Computed values

Crystal	Symmetry	Functional	Result
ZnMnSc4	#2	DFT (r2SCAN)	plasma frequency 1.39 eV; rms Fermi velocity 1.29 ×10⁵ m/s; resistivity times mean free path 35.9 ×10⁻¹⁶ Ω m²; lowest plasma frequency 1.13 eV; highest plasma frequency 1.64 eV; resistivity times mean free path along best axis 27.1 ×10⁻¹⁶ Ω m²
Sr2Ca	P-3m1	DFT (r2SCAN)	plasma frequency 0.79 eV; rms Fermi velocity 1.95 ×10⁵ m/s; resistivity times mean free path 173 ×10⁻¹⁶ Ω m²; lowest plasma frequency 0.69 eV; highest plasma frequency 0.83 eV; resistivity times mean free path along best axis 155 ×10⁻¹⁶ Ω m²
Ca2Al	I4/mmm	DFT (r2SCAN)	plasma frequency 3.72 eV; rms Fermi velocity 6.57 ×10⁵ m/s; resistivity times mean free path 24.6 ×10⁻¹⁶ Ω m²; lowest plasma frequency 2.71 eV; highest plasma frequency 4.14 eV; resistivity times mean free path along best axis 20.5 ×10⁻¹⁶ Ω m²
Sc2N	#166	DFT (r2SCAN)	plasma frequency 2.99 eV; rms Fermi velocity 3.17 ×10⁵ m/s; resistivity times mean free path 18.1 ×10⁻¹⁶ Ω m²; lowest plasma frequency 0.99 eV; highest plasma frequency 3.60 eV; resistivity times mean free path along best axis 12.6 ×10⁻¹⁶ Ω m²
PdRh2Ba6	#162	DFT (r2SCAN)	plasma frequency 1.83 eV; rms Fermi velocity 3.27 ×10⁵ m/s; resistivity times mean free path 51.3 ×10⁻¹⁶ Ω m²; lowest plasma frequency 1.75 eV; highest plasma frequency 1.98 eV; resistivity times mean free path along best axis 44.2 ×10⁻¹⁶ Ω m²
Sr2As	#225	r²SCAN+rVV10	plasma frequency 1.04 eV; rms Fermi velocity 2.19 ×10⁵ m/s; resistivity times mean free path 119 ×10⁻¹⁶ Ω m²
La6SiP4	#63	r²SCAN+rVV10	plasma frequency 1.80 eV; rms Fermi velocity 3.37 ×10⁵ m/s; resistivity times mean free path 56.3 ×10⁻¹⁶ Ω m²; lowest plasma frequency 0.34 eV; highest plasma frequency 2.30 eV; resistivity times mean free path along best axis 33.2 ×10⁻¹⁶ Ω m²
YLa	#194	DFT (r2SCAN)	plasma frequency 2.90 eV; rms Fermi velocity 3.30 ×10⁵ m/s; resistivity times mean free path 20.6 ×10⁻¹⁶ Ω m²; lowest plasma frequency 2.80 eV; highest plasma frequency 2.95 eV; resistivity times mean free path along best axis 20.1 ×10⁻¹⁶ Ω m²
ZnLaGe	#109	DFT (r2SCAN)	plasma frequency 1.89 eV; rms Fermi velocity 2.88 ×10⁵ m/s; resistivity times mean free path 43.1 ×10⁻¹⁶ Ω m²; lowest plasma frequency 1.85 eV; highest plasma frequency 1.92 eV; resistivity times mean free path along best axis 40.6 ×10⁻¹⁶ Ω m²
MnN	P63/mmc	DFT (r2SCAN)	plasma frequency 4.50 eV; rms Fermi velocity 5.72 ×10⁵ m/s; resistivity times mean free path 14.2 ×10⁻¹⁶ Ω m²; lowest plasma frequency 3.36 eV; highest plasma frequency 6.18 eV; resistivity times mean free path along best axis 8.75 ×10⁻¹⁶ Ω m²
La2Y3N4	C2/m	DFT (r2SCAN)	plasma frequency 2.77 eV; rms Fermi velocity 5.12 ×10⁵ m/s; resistivity times mean free path 34.7 ×10⁻¹⁶ Ω m²; lowest plasma frequency 2.14 eV; highest plasma frequency 3.11 eV; resistivity times mean free path along best axis 26.1 ×10⁻¹⁶ Ω m²
Nb2La2Ge2N	#139	DFT (r2SCAN)	plasma frequency 2.64 eV; rms Fermi velocity 3.27 ×10⁵ m/s; resistivity times mean free path 24.1 ×10⁻¹⁶ Ω m²; lowest plasma frequency 1.91 eV; highest plasma frequency 2.94 eV; resistivity times mean free path along best axis 20.0 ×10⁻¹⁶ Ω m²
Zn2RhSr8	#12	r²SCAN+rVV10	plasma frequency 1.49 eV; rms Fermi velocity 2.45 ×10⁵ m/s; resistivity times mean free path 58.9 ×10⁻¹⁶ Ω m²; lowest plasma frequency 1.19 eV; highest plasma frequency 1.86 eV; resistivity times mean free path along best axis 41.4 ×10⁻¹⁶ Ω m²
ZnBa3	#123	DFT (r2SCAN)	plasma frequency 2.28 eV; rms Fermi velocity 3.44 ×10⁵ m/s; resistivity times mean free path 35.6 ×10⁻¹⁶ Ω m²; lowest plasma frequency 0.98 eV; highest plasma frequency 2.70 eV; resistivity times mean free path along best axis 26.2 ×10⁻¹⁶ Ω m²
Ba3AsS	#11	r²SCAN+rVV10	plasma frequency 0.96 eV; rms Fermi velocity 2.78 ×10⁵ m/s; resistivity times mean free path 157 ×10⁻¹⁶ Ω m²; lowest plasma frequency 0.25 eV; highest plasma frequency 1.54 eV; resistivity times mean free path along best axis 62.9 ×10⁻¹⁶ Ω m²
Ca3Ge	#63	DFT (r2SCAN)	plasma frequency 1.38 eV; rms Fermi velocity 3.41 ×10⁵ m/s; resistivity times mean free path 96.3 ×10⁻¹⁶ Ω m²; lowest plasma frequency 0.79 eV; highest plasma frequency 1.96 eV; resistivity times mean free path along best axis 51.9 ×10⁻¹⁶ Ω m²